Computed values

Q: What does LC-ωPBE-D3(BJ)/SMD//B3LYP-D4 give for the cleavage of the In–N bond by HCl in water for the In(OH)2(H2O)-NH2 cluster model of InN (3 extra explicit H2O, [preassociated etchant] = 1 M, via initial coordination of the entering group to the metal) (remark: this method missed its lab check; includes the metal's uptake of water; the metal may hold too few waters)?
A: The Gibbs free energy of the reactant complex relative to the separated reactants at 25 °C is -52.7 kJ/mol, the free energy of the In–Cl bond-forming transition state TS1 relative to the isolated reactants at 25 °C is -31.2 kJ/mol, the intermediate free energy referenced to the free reactants (bond not yet broken, entering group other than water bonded to the metal, 25 °C) is -74.3 kJ/mol, the ΔG‡(TS2) with respect to the separated reactants for In–N bond scission at 25 °C is -23.4 kJ/mol and the Gibbs energy ΔG of the post-reactive complex relative to the reactants at infinite separation (25 °C) is -51.0 kJ/mol.

Task: estimate the optB86b-vdW on r2SCAN geometries result for vacancy-mediated Li diffusion in orthorhombic MoN (space group Pnma, No. 62) (on the Mo site, paired with a V_Mo, axes b < c < a) (remark: not checked against measurements; the perfect host can distort, which makes this less sure; a structure wasn't relaxed in its final electronic state).
Answer: impurity–vacancy binding energy (positive if attractive) -0.11 eV

Task: estimate the PBEsol on HSE06 geometries result for W on Hf's site next to a vacancy of O in monoclinic HfO2 (space group P21/c) (charge -2, spin 1, on the O site with 3 Hf at a mean 2.08 Å, about C1 symmetry, nucleus: W with 4 O at 2.06 to 2.18 Å and 2 Hf at 2.75 to 2.77 Å, part of the defect and with the most spin) (remark: transition-metal guests' couplings missed their lab check; the ground state is unsure; much of the isotropic part may be the PAW potential's error; the PAW potential made test molecules' isotropic parts too large; the orbital term is left out, and may be large; the isotropic part lacks core polarization).
Answer: isotropic component of the ¹⁸³W hyperfine interaction -36.4 MHz

Task: estimate the rev-vdW-DF2 result for the band of the symmetric Ru-C stretch of CH3 bonded to three Ru (one mode per cell) at the reacting site before the step Me* → CH2* + H* (earlier: Me is adsorbed alone) on Ru(0001) (clean) (cell covering 1.0 square nanometres) (remark: such values missed their lab check in r2SCAN+rVV10).
Answer: harmonic vibrational frequency 385 1/cm

Task: estimate the r2SCAN+rVV10 result for a substrate-free GeO2 film (tetragonal rutile, P42/mnm) with (110) orientation and 4 layers of cations ((2×1) surface cell of 36 Å², 2 NH3 adsorbed per side) (remark: not checked against measurements).
Answer: eff. coordination no., cation layer 1 from the surface, avg. of both faces 6.0 and eff. coordination no., cation layer 2 from the surface, avg. of both faces 6.0

Q: What does HSE06 give for interstitial oxygen near the interface between amorphous Al2O3 and the underlying amorphous InGaZnO4 (0.5 Å from interface 2 on the a-InGaZnO4 side, q = +2: 1 O + 1 Zn neighbours, q = -2: 1 Al + 2 In + 1 Zn neighbours) (remark: one site in one model; this method missed its lab check)?
A: The isotropic hyperfine coupling constant A_iso of the 17O nucleus with the most spin density, charge state +1 is -51.5 MHz.

Task: estimate the PBEsol result for Hf0.5Zr0.5O2 in the orthorhombic Pbcn structure with 3.12% Ba and 3.12% W substitution on the cation sublattice (σ = 0, single SQS configuration, Hf15Zr15BaWO64) (remark: not checked against measurements).
Answer: relative energy (polar Pca2_1 phase = 0) 44.4 meV per formula unit

Q: What does r2SCAN + T-matrix and Boltzmann transport give for a Co interstitial (Co_i) in diamond cubic Si (defect charge +1, spin moment 2 μB, concentration 1·10²⁰ cm⁻³, neglecting scattering by free electrons and holes) (remark: this method missed its lab check on dopants that give free carriers; leaves out scattering by the defect's spin or reorientation)?
A: The LTC at 300 K with the defect modelled as massless and altering only the interatomic force constants is 143 W/(m K).

Q: What does rev-vdW-DF2 give for an ordered monolayer of the thiol C4H10S (R-SH → RS* + ½ H2, R = butyl) on bare CoSi2(111), ending in a Si-Co-Si trilayer (4.1 molecules/nm², 2 per cell) (remark: this kind of calculation missed its lab check)?
A: The monolayer thickness d between the uppermost atoms of the uncoated substrate and of the molecules, neglecting H is 5.7 Å.

Q: What does PBEsol on r2SCAN+rVV10 geometries give for a shorted capacitor of wurtzite Al0.67Sc0.33N (0001) between Mo(110) electrodes (8 cation planes thick, ordered alloy with zigzag chains of the rarer cation, bcc Mo strained to fit the film, abrupt single-domain model, with Al in place of all the outermost cations at its top interface, polarized toward the top interface) (remark: not checked against measurements)?
A: The change in conduction band offset at the top electrode relative to the stoichiometric interface is -0.08 eV.

Q: What does TASK on r2SCAN geometries give for Si3Ge (P-4m2 phase) in which phosphorus substitutes for 0.521% of the silicon (1.9×10²⁰ P atoms per cubic centimeter) (ordered-alloy host, neutral dopant superlattice, 4 Si nearest neighbors, lattice fixed at the undoped r2SCAN value, -42m site, without SOC) (remark: the same calculation in HSE06 missed its lab check; another form is close in energy, and other methods may prefer it; the sampled k-points may miss some valleys)?
A: The EF − E_VBM is 1.010 eV, the electron optical mass is 0.445 m0 and the Drude plasma frequency is 0.764 eV.

Q: What does PBEsol on HSE06 geometries give for a B–vacancy defect pair (B_Mg–v_Mg) in cubic MgO (space group Fm-3m, No. 225) (charge 0, spin 1/2, about Cs symmetry, nucleus: O with 5 Mg at 2.13 to 2.23 Å, with the most spin) (remark: HSE06, which gave the structure, may spread the hole too far)?
A: The isotropic hyperfine parameter a for ¹⁷O is -19.4 MHz, the ¹⁷O dipolar hyperfine coupling T (A∥ = a_iso + 2T) is -63.1 MHz, the ¹⁷O quadrupole coupling constant is -7.33 MHz and the spin density integrated over the atom's Voronoi cell is 0.435 electrons.

Task: estimate the r2SCAN + defect scattering theory result for one excess Si atom in orthorhombic NiSi (space group Pnma, No. 62) (having replaced one Ni by kick-out, that Ni pushed off its site) (remark: not checked against measurements; less reliable, as a host atom has left its site).
Answer: isotropic average of the dilute-limit defect resistivity per at.% 28.6 μΩ cm per at.%, dρ_0,a/dc (c → 0) 20.8 μΩ cm per at.%, dilute-limit defect resistivity per at.% for current along b 27.4 μΩ cm per at.% and c-axis residual resistivity per atomic percent in the dilute limit 37.7 μΩ cm per at.%

Task: estimate the r²SCAN result for a Br-for-O substitution (Br_O) in rhombohedral perovskite LaAlO3.
Answer: d_min(Br–Al), q = +1 2.27 Å and displacement of Br from the lattice site in charge state +1 0.15 Å

Task: estimate the r2SCAN+rVV10 on rev-vdW-DF2 geometries result for an ordered monolayer of the thiol C7H8S (R-SH → RS* + ½ H2, R = benzyl) on unmodified silver (111) (3.47 molecules/nm², 1 per cell) (remark: not checked against measurements).
Answer: φ (uncoated substrate) 4.57 eV

Task: estimate the HISS result for As on In's site in zinc-blende InP (space group F-43m) (net spin 1 μB at charge +1 and 0 μB at charge 0).
Answer: mass-weighted structural difference ΔQ = (Σ mi ΔR_i²)^½ between charge states +1 and 0 1.69 amu^½ Å and largest atomic displacement between the +1 and 0 charge states 0.09 Å

Task: estimate the r2SCAN+rVV10 on rescaled rev-vdW-DF2 geometries result for Rh substituting for one W atom at a depth of 2.2 Å in W(110) (remark: the same calculation in rev-vdW-DF2 missed its lab check on pure metals).
Answer: substitution energy E_sub (Rh on the W site, elemental solid reference states) 0.94 eV and segregation energy E_seg with respect to the same type of site at a depth of 4.4 Å (negative if this site is favoured) -0.02 eV

Task: estimate the HSE06 on r2SCAN geometries result for a Zn atom (bonded to 4 O; 3.92 Å from the defect) at interstitial H (charge -1; as H on metal; nearest metals Zn at 1.7 Å, Zn at 1.8 Å, Zn at 2.2 Å, Zn at 2.7 Å and Zn at 2.7 Å) in amorphous In-Zn mixed oxide with a molar In-to-Zn ratio of 1:5 (remark: such values missed their lab check; a learned potential made the glass; usually not the lowest form at this charge).
Answer: ⁶⁷Zn quadrupole coupling constant (C_Q) 34.6 MHz

Q: What does RPBE on rescaled r2SCAN geometries give for an added fluorine atom in amorphous Cu50Ta50 (single-cell value, strongest binding site, Ta neighbor distances 2.11/2.15/2.24/2.57 Å, w/o ZPE) (remark: not checked against measurements; a learned potential made the glass)?
A: The energy change per atom on dissolving from F2 gas into the most stable site is -2.17 eV.

Task: estimate the B2GP-PLYP-D3(BJ)//ωB97X-D3(BJ) result for the gas-phase dissociative electron attachment e⁻ + RhCp(vtms)(CO) → Rh(vtms)(CO)⁻ + Cp (vtms: vinyltrimethylsilane) (remark: not checked against measurements).
Answer: reaction threshold energy from thermochemistry at 0 K 1.69 eV

Q: What does LAK with a full core hole on r2SCAN geometries give for an O atom (neighbours Ga at 1.85 Å (which has 5 O), Ga at 1.85 Å (4 O), Ga at 1.98 Å (5 O)) in amorphous In-Ga mixed oxide with a molar In-to-Ga ratio of 1:2 (undefected host, quenched structure no. 2, broadening width 1 eV, energies corrected to reproduce the experimental peak in ZnO) (remark: such values missed their lab check; a learned potential made the glass)?
A: The E_onset (O K-edge, σ = 0.25 Mb) is 532.80 eV, the center of gravity of the O K-edge absorption from 528 to 548 eV is 538.69 eV, the O K-edge XANES peak energy (peak 1 of 4) is 535.0 eV, the hν at the 2nd of 4 O K-edge absorption maxima is 536.8 eV, the position of the 3rd of 4 oxygen K-edge X-ray absorption peaks is 540.5 eV and the energy position of peak 4 of 4 in the O K-edge X-ray absorption near-edge structure is 546.2 eV.

Task: estimate the ωB97M-V//ωB97X-D3(BJ) result for the gas-phase dissociation YCl2(NEt2) → YCl2 + NEt2 (remark: not checked against measurements).
Answer: bond dissociation energy D_0 3.84 eV

Q: What does HSE06 give for an Y–vacancy defect pair (Y_Al–v_N) in w-AlN (charge 0, spin 1/2, about Cs symmetry, nucleus: N with 4 Al at 1.87 to 1.90 Å, 3.68 Å from the atom with the most spin, mean of 2 alike)?
A: The ¹⁴N A-tensor eigenvalue of smallest magnitude is 14.5 MHz, the intermediate-magnitude principal value of the ¹⁴N hyperfine tensor is 14.6 MHz, the ¹⁴N HFC tensor principal value of greatest magnitude is 20.2 MHz and the core spin-polarisation contribution to the ¹⁴N Fermi contact term is -1.54 MHz.

Q: What does LAK on r2SCAN geometries give for an O atom (bonded to 3 In and 1 Zn; 3.84 Å from the defect) at interstitial H (charge -1; as a hydroxyl; nearest metals Zn at 2.5 Å, Zn at 2.6 Å, Zn at 2.6 Å, In at 2.7 Å and In at 2.8 Å) in amorphous In-Zn mixed oxide with a molar In-to-Zn ratio of 2:1 (remark: such values missed their lab check; a learned potential made the glass; it may ionize in a larger cell; metals trap two of the electrons, and in HSE06 such forms are almost never as stable as charge +1)?
A: The ¹⁷O C_Q is -1.68 MHz.